DFT results

| compound | space group | system | theory | remark | cell spin magnetic moment [μB] | maximum atom-resolved spin moment [μB] |
|---|---|---|---|---|---|---|
| Ag6SiSO8 | I4_1/amd, No. 141 | Nb replacing Ag (NbAg) (5-fold site), 1 in 12 | N12 | doubtful: the moment doesn't fit the electron count, so bands are partly filled on this k-mesh | 0.503 | 0.410 |
| barium zinc pyrophosphate (BaZnP2O7) | P-1, No. 2 | Sb replacing Zn (SbZn), 1 in 4 | r2SCAN | - | 1 | 0.243 |
| AcFBrI | - | S replacing F (SF) in a sheet, 1 in 9 | r2SCAN+rVV10 | - | 1 | 0.553 |
| Cd4Zn3S6Se | R3m, No. 160 | neutral vacant Cd site (VCd) (site 2 of 4), 42-atom cell | r2SCAN+D3(BJ) | doubtful: the moment doesn't fit the electron count, so bands are partly filled on this k-mesh | 0.501 | 0.109 |
| Ba2SrCl6 (barium strontium chloride) | P-62m, No. 189 | S replacing Cl (SCl) (12-fold site), 5.56% S | r2SCAN | - | 1 | 0.772 |
| ScSbO4 | I4_1md, No. 109 | neutral vacant Sc site (VSc), 24-atom cell | PBEsol | - | 2.977 | 0.657 |
| Ba4SrTe5 | R-3m | As substituting for Te (site 2 of 3), 1 in 20 | PBEsol | - | 0.963 | 0.535 |
| intermetallic TaNi5 | F-43m, No. 216 | neutral antisite Ni on the Ta sublattice (NiTa), 24-atom cell | TM | doubtful | 3.131 | 0.576 |